First-principles data

crystal & space group & case & functional & remark & result \\
\hline
diffusion of the Co vacancy along the coincidence interface of B20 CoSi(001) with TiN(001) & - & coincidence-site match of 4:9 surface cells, θ = 0°, TiN strain -2.4%, -2.4% & RPBE & the same calculation in r2SCAN missed its lab check; an idealized interface; not relaxed in its magnetic state; the interface was relaxed in a higher electronic state & segregation energy of the defect from the CoSi lattice interior (negative = trapped at the boundary) -0.10 eV \\
Ru(0001), with a quarter layer of O in hcp hollows (2×2) & - & Br atom (in Br2Si; bonded to Si, and to Ru of the surface) of reacted SiBr4 (split into Br2Si (on O and Ru) and 2 × Br (on Ru)), coverage 0.99 per nm² & r2SCAN+rVV10 & other products may be lower & r(Br-Si) 2.39 Å; bromine–ruthenium bond distance to the surface 2.58 Å; height relative to the topmost heavy atom of the surface before adsorption 1.4 Å \\
wurtzite AlN & - & (0001) film at +2% biaxial strain & PBEsol & the same calculation in r2SCAN+rVV10 missed its lab check & kt² 13.0 % \\
CH$_3$CHOH* → CH$_2$CHOH* + H* on Rh(111) & - & - & r2SCAN+rVV10//rev-vdW-DF2 & not checked against measurements; the slab's lower magnetic state isn't used & ΔE of reaction with adsorbates at infinite separation -0.27 eV \\
Mg$_2$Ni$_3$Si Laves phase & - & (10$\bar{1}$0)-oriented single crystal, current direction [$\bar{1}$2$\bar{1}$0], completely diffuse boundary scattering at the surfaces & r2SCAN + a Boltzmann size-effect model & not checked against measurements; its bulk resistivity comes from a calculation that missed its lab check & 295 K resistivity of a square nanowire, 5 nm × 5 nm cross-section 91.7 μΩ-cm; 295 K resistivity of a square nanowire, 10 nm × 10 nm cross-section 58.6 μΩ-cm; 295 K resistivity of a square nanowire, 20 nm × 20 nm cross-section 41.0 μΩ-cm \\
rutile TiO$_2$ & P4$_2$/mnm & missing oxygen atom next to a missing titanium atom, charge -1, spin 1/2, about C1 symmetry, nucleus: O with 3 Ti at 1.89 to 2.07 Å, 2.84 Å from the atom with the most spin & DD-PBE0 on HSE06 geometries & this charge is never the stable one & ¹⁷O Fermi contact term -3.15 MHz; ¹⁷O anisotropic HFCC A$_{aniso}$ (A∥ = A$_{iso}$ + 2A_aniso) -4.10 MHz; ¹⁷O C$_Q$ 1.55 MHz; atomic spin population (Voronoi partitioning) 0.023 electrons \\
the gas-phase reaction HCl + Si(OSiH3)3 → H + SiCl(OSiH3)3 & - & second reactant: a molecular model of an E′ centre, which is a threefold Si with an unpaired electron; surface modeled: silica & transition-state theory with Eckart tunneling on PBE0-D3(BJ)//ωB97X-D3(BJ) & not checked against measurements & log10 k$_{HPL}$ at 100 °C (k in cm³/molecule/s) -17.0; log10 k$_{HPL}$ at 200 °C (k in cm³/molecule/s) -16.2; log10 k$_{HPL}$ at 300 °C (k in cm³/molecule/s) -15.6; log10 k$_{HPL}$ at 400 °C (k in cm³/molecule/s) -15.2 \\
single gas-phase pair of neutral Zn and Xe atoms & - & lowest electronic state found, head-on collision, vs. center-of-mass energy & scalar-relativistic ωB97M-V & not checked against measurements & distance of closest approach r$_0$ at E = 1000 eV 0.649 Å; distance of closest approach r$_0$ at E = 3000 eV 0.4618 Å \\
bare W(110) & - & F atom (bonded to 3 W of the surface; one of 2 alike) of reacted SF6 (split into FS (on W) and 5 × F (on W)), coverage 0.88 per nm² & RPBE ΔSCF on r2SCAN+rVV10 geometries & not checked against measurements; other products may be lower & F 1s XPS chemical shift referenced to F bonded to S in the free SF$_6$ molecule after addition of the adsorbate-free surface's work function -5.29 eV \\
gaseous AlMe2(CF3) & - & name: dimethyl(trifluoromethyl)aluminium & ωB97X-D3(BJ) & - & charge on the Al atom from Hirshfeld population analysis (HPA) 0.60 e; stockholder (Hirshfeld) charge on each methyl ligand -0.16 e; Hirshfeld charge of the trifluoromethyl group -0.28 e \\
F-covered amorphous Al$_2$O$_3$ (7.2 F atoms/nm²) & - & reaction Al(HCOO)* + 2 F* → Al vacancy + AlF2(HCOO)(g) at a top Al atom (originally bonded to 2 O and 2 F), simulation cell with a 1.11 nm² cross-section parallel to the surface & r2SCAN+rVV10 & not checked against measurements; one patch of a glass that a learned potential made; the surface is metastable, as it has a lower form & energy change on desorption of the etch product 3.23 eV \\
one Pt atom on free-standing monolayer 1H-MoS2 with one S vacancy in the upper face, at 2% biaxial tension & - & where it lands from above, in a periodic sheet of 80 atoms & HSE06+rVV10 on r2SCAN+rVV10 geometries & - & ε$_{HOMO}$ relative to E$_{vac}$ on the atom's side -6.18 eV; ε$_{LUMO}$ relative to E$_{vac}$ on the atom's side -4.57 eV \\
Cu & Fm$\bar{3}$m & Al solute atom at the (111) surface, stepped (557) surface, unreconstructed, close-packed {100}-faceted steps, 12.4 Å terraces, atomic Al adsorbed at fcc terrace sites 7.6 Å apart parallel to the step & PBEsol & - & height relative to the unrelaxed terrace 1.82 Å; nearest Al–Cu separation 2.39 Å \\
InGaZnO$_4$ & P2/m & nitrogen replacing oxygen next to nitrogen replacing oxygen, cation-ordered structure, lowest-energy configuration for each charge state & HSE06 & the supercell may bias an open shell's anisotropy; not checked against measurements & minimum eigenvalue of the elastic dipole tensor P(q = -1), electron chemical potential at the VBM (positive for a defect that expands the host) 2.9 eV; intermediate principal value of the elastic dipole tensor (positive = expansive) for charge state -1, Fermi level at the VBM 4.3 eV; highest elastic dipole principal value for the defect with charge -1, Fermi level at the top of the valence band (expansion positive) 6.1 eV \\
intermediate IM2 in the attack of H$_3$PO$_4$ on Ga(OH)$_2$(H$_2$O)-AsH$_2$ (a molecular model of GaAs) leading to Ga–As cleavage in water & - & no further explicit waters, etchant at 1 mol/L, a path on which the metal first binds the new group; at this point: with the bond whole and a new group other than water on the metal & ωB97M-V/SMD//B3LYP-D4 & - & Ga(central)–As(leaving) Wiberg index 0.75; IAO-derived charge of the gallium center 1.20 e; IAO atomic charge on the departing As atom 0.44 e \\
the gas-phase ligand exchange CuCl + SiH3N(CH3)2 → Cu(N(CH3)2) + SiH3Cl & - & - & collision-limit rate theory on ωB97M-V//ωB97X-D3(BJ) & not checked against measurements; no saddle was found, and the real rate may be far lower; the pair may be trapped as a complex & upper bound on log10(reaction probability per collision) at 100 °C (high-pressure limit) -15.5; upper bound on log10(reaction probability per collision) at 200 °C (high-pressure limit) -12.2; upper bound on log10(reaction probability per collision) at 300 °C (high-pressure limit) -10.0; upper bound on log10(reaction probability per collision) at 400 °C (high-pressure limit) -8.5 \\
Cu$_2$O(100) with 5.6×10¹⁴ cm⁻² bridging OH (copper native oxide model) & - & reaction Ru(EtCp)2 → C14H17Ru* + H* (by C-H scission; Ru(EtCp)2 = bis(ethylcyclopentadienyl)ruthenium) at a full inhibitor layer of acetic acid (bound by AcOH + OH* → C2H3O2* + H2O; 5.6 per nm²), cell footprint 1.43 nm² & rev-vdW-DF2//r2SCAN+rVV10 & not checked against measurements; a higher saddle may lie on the way; other bonds change too & E$_{TS}$ − E(separated reactants) 2.56 eV; E$_a$ from the adsorbed state 3.11 eV; shift of the transition-state energy by the inhibitor, inhibited less uninhibited surface, each at its best site 1.86 eV \\
HfO$_2$($\bar{1}$11) (monoclinic, hydroxylated, 2.3 terminal OH nm⁻² + 2.3 bridging OH nm⁻²) & - & Cl atom (bonded to Zr, and to 2 Hf of the surface) of intact adsorbed ZrCl4, 0.76 nm⁻² coverage & r2SCAN on r2SCAN+rVV10 geometries & at best metastable, as a reacted form is lower; a bond of the surface opens & Bader charge on Cl in the ground state -0.70 e; net Bader charge of the core-ionized chlorine atom, core-hole charge included 0.00 e; Bader electrons gained by the adsorbate upon core-hole creation (overestimates the charge transfer) 0.21 \\
one Pt atom on free-standing graphene with a four-atom hole (one C and its three neighbours) whose 6 rim atoms each carry one H & - & - & r2SCAN+rVV10 & this method missed its lab check; an electronic state is unsure & E$_{TS}$ − E$_{free}$ atom for penetration through the sheet -2.48 eV; energy at the through-sheet saddle point with respect to bulk platinum 3.63 eV; energy difference between the penetration transition state and an adatom on the pristine sheet, positive if the transition state is higher -0.73 eV \\
first intermediate in the aqueous cleavage of the Ge-S bond of Ge(OH)3-SGeH3 (a cluster model of sulfur-passivated germanium) by HF with H3O⁺ & - & 3 further explicit waters, etchant at 1 mol/L, its parts already together, associative path; at this point: adduct & ωB97M-V/SMD//B3LYP-D4 & - & Ge(central)–S(leaving) Wiberg index 0.95; IAO-derived charge of the germanium center 1.51 e; IAO atomic charge on the departing S atom -0.45 e; Ge-F Wiberg bond order (new bond) 0.35 \\
tetragonal WSi2 & I4/mmm & - & r2SCAN + SOC & not checked against measurements & total Fermi surface area, summed over both spins 5.77 Å⁻²; mean Fermi velocity v$_F$ 7.62 ×10⁵ m/s; N(E$_F$) 0.0638 states/(eV atom) \\
an O vacancy with added 2 F near the interface of Al2O3 on GaN(0001) & - & 0.8 Å into the amorphous Al2O3 from interface 1, the Ga face, (0001), of GaN against Al2O3 & HSE06 & one site in one model; not checked against measurements & energy released on binding 2 free F atoms at constant charge 0 10.33 eV; binding energy (positive if bound) relative to 2 free F atoms (Fermi level at the CBM of GaN) 10.33 eV \\
O vacancy near the interface of the (001) face of monoclinic HfO$_2$ on amorphous SiO$_2$ & - & 0.2 Å into the monoclinic HfO2 from interface 1, total charge 0, reaction: the O vacancy + H2 → 2 H on its cations & r2SCAN & one path at one site in one model; not checked against measurements & relative energy of the initial state (zero: separated neutral site and H$_2$ gas molecule) -0.02 eV; energy of the transition state with respect to the neutral site plus free H$_2$ 0.72 eV; final-state energy, E$_{FS}$, with the bare neutral site and H$_2$ in the gas phase as the energy zero -0.94 eV \\
an isolated pair of neutral Zn and Pb atoms & - & lowest electronic state found, spin-unrestricted & scalar-relativistic r2SCAN & - & twice the total spin projection (2S_z) at 0.45 Å 0.00; twice the total spin projection (2S_z) at 0.5 Å 0.00; twice the total spin projection (2S_z) at 0.6 Å 0.00; twice the total spin projection (2S_z) at 0.7 Å 0.00; twice the total spin projection (2S_z) at 0.8 Å 0.00; twice the total spin projection (2S_z) at 0.9 Å 0.00 \\